HSE06 run on diamond cubic Si (Fd-3m), Cd_i, charge +1, spin 1/2, about Td symmetry, nucleus: Si with 4 Si at 2.35 to 2.36 Å, 4.55 Å from the atom with the most spin, mean of 12 alike (remark: this charge is never the stable one; probably depends on the cell's size) finished: net spin on the atom (in its Voronoi cell) = 0.010 electrons, net p spin on the atom (in its PAW sphere) = 0.002 electrons